At the optB86b-vdW level, NiAl2S4 (C2/m) shows a magnetic moment of 0.00 μ_B/atom.